Simulation summary

At the PET-OMAD-S (machine-learned potential) level, Mg3RhCu2 in P4/mmm shows a lowest zone-center optical phonon frequency (negative if imaginary) of 106.7 1/cm.

According to LDA, the point defect Ta_Nb (next to 3 C) in Nb4Al2CN in P-3m1 (1 of 16 replaced) (remark: doubtful: it includes the strain energy of another functional's geometry) has a substitutional energy of -0.04 eV.

At the HISS level, the (001) surface of Zr6C2N in P42/mnm (10.0 Å film) shows an electron work function of 3.09 eV.

According to r²SCAN+rVV10, the neutral point defect Sc_Fe in ScFe4Al8 in I4/mmm (relative to the pure elements, supercell of 26 atoms) (remark: doubtful: it includes the strain energy of another functional's geometry) has a formation energy E_f of 1.94 eV.

According to r²SCAN, MnNi4Si6 in I-42m has a near-Fermi-level density of states (DOS, window half-width ≈ 0.4 eV) of 0.332 states/eV per atom, a DOS spin polarization near EF of -9.38 % and a maximum local spin moment of 3.960 μ_B.

At the HSE12s+SOC level, Zr8C4O3 in C2/m shows a near-Fermi-level density of states (DOS, window half-width ≈ 0.4 eV) of 0.290 states/eV per atom.

At the r²SCAN level, D03 Mg3Y in Fm-3m shows a near-Fermi-level density of states (DOS, window half-width ≈ 0.4 eV) of 0.430 states/eV per atom.

According to optB88-vdW, a (110)-oriented Ag2In3 surface in C2/m (9.0 Å thick) has an electron work function of 3.92 eV.

According to GGA-PBEsol, a (100)-oriented BaZnIn3 surface in I4mm (9.4 Å thick) has a computed E_gap of 0.00 eV.

At the HSE06 level, KBrF6 in R-3m shows a computed E_gap of 5.25 eV.

At the HSE06 level, the point defect Mn_Au in NbAu2 in P6/mmm (1 of 18 replaced) shows a near-Fermi-level density of states (DOS, window half-width ≈ 0.4 eV) of 0.306 states/eV per atom, a DOS spin polarization near EF of -20.52 % and a maximum local spin moment of 4.322 μ_B.

At the LDA level, a (001)-oriented Ti2MoGe6 surface in C222 (13.4 Å thick) shows an electron work function of 4.09 eV.

According to rVV10, V substituting for Ta (site 1 of 2) in 4Hb-TaS2 in P63/mmc (1 in 12) has a substitutional energy of 0.33 eV.

According to r²SCAN, Sr substituting for Rb in RbTe in Pbam (1 in 16) has a substitutional energy of -0.26 eV.

At the GGA-PBEsol level, a (110)-oriented W2Cr surface in I4/mmm (10.8 Å thick) shows a γ_surf of 3.45 J m⁻².

At the HSE06 level, the point defect Pb_In (6-fold site) in MgCdIn4O8 in C2/m (1 of 8 replaced) shows a substitutional energy of 2.87 eV.

According to HSE06, a sheet of rhombohedral CrCl3 in R-3 (1 layer) has an EA of 4.46 eV.

According to r²SCAN+rVV10, a (0001)-oriented Fe6Ga surface in R-3m (17.1 Å thick) has a net spin moment of 2.25 μ_B/atom.

According to r²SCAN, the neutral point defect v_Y (11-fold site) in Y8Ru in P-62m (27 atoms per supercell) has a near-Fermi-level density of states (DOS, window half-width ≈ 0.4 eV) of 1.263 states/eV per atom.

According to r²SCAN, the point defect Au_Cu (next to 3 Cu and 9 Pt) in Pt2Cu in P3m1 (1 of 12 replaced) has a substitutional energy of 0.39 eV.

At the PET-MAD-S 1.6 (machine-learned potential) level, Ru4Bi7Pb in Cm shows an isotropic shear modulus μ (Hill approximation) of 56.94 GPa, a Young's modulus E in the Hill approximation of 142.8 GPa, a largest normal-mode wavenumber at the simulation cell's Brillouin-zone center of 209.2 1/cm, a νH of 0.254, a longitudinal sound speed in the polycrystalline material of 3.801 km/s and a speed of sound (shear waves, polycrystal) of 2.183 km/s.

At the HSE06 level, Y4Rh in I-42d (remark: doubtful) shows a near-Fermi-level density of states (DOS, window half-width ≈ 0.4 eV) of 0.761 states/eV per atom, a DOS spin polarization near EF of 7.93 % and a maximum local spin moment of 0.081 μ_B.

According to WC, A15 Zr3Au in Pm-3n has a near-Fermi-level density of states (DOS, window half-width ≈ 0.4 eV) of 1.061 states/eV per atom.

At the GGA-PBEsol level, a 2D sheet of Ge2STe shows a computed E_gap of 0.67 eV.

At the HSE06 level, a (110)-oriented VMo surface in Fd-3m (17.2 Å thick) (remark: doubtful: it includes the strain energy of another functional's geometry) shows a γ_surf of 3.05 J m⁻².

According to LDA, a (11-20)-oriented SrAl surface in R-3m (11.2 Å thick) (remark: doubtful: it includes the strain energy of another functional's geometry) has a γ_surf of 0.74 J m⁻².

According to r²SCAN, the (11-20) surface of MnCu3Al6 in P3m1 (6.1 Å film) (remark: doubtful) has a near-Fermi-level density of states (DOS, window half-width ≈ 0.2 eV) of 0.365 states/eV per atom and a DOS spin polarization near EF of -39.01 %.

At the GGA-PBEsol level, Na5Co2S4Br in I4mm shows a computed width of the largest electronic gap close to EF of 0.373 eV and a computed energy of the lowest unoccupied state relative to the highest occupied state of 0.373 eV.

According to r²SCAN, the (100) surface of FeCo5Ni2 in I4/mmm (3.5 Å film) has an average nearest-neighbour interatomic distance of 2.405 angstrom, a slab thickness between the outermost nuclei of 1.923 angstrom and a closest atom–atom distance of 2.388 angstrom.

According to GGA-PBEsol, the (001) surface of FePt2Ni6 in C2/m (14.4 Å film) has an electron work function of 5.06 eV.

According to GGA-PBEsol, the (010) surface of ZrTi4Ir in C2/m (4.5 Å film) has an electron work function of 4.15 eV.

At the r²SCAN level, a (100)-oriented BaSr8Ca4 surface in I4/m (22.1 Å thick) shows an electron work function of 2.58 eV.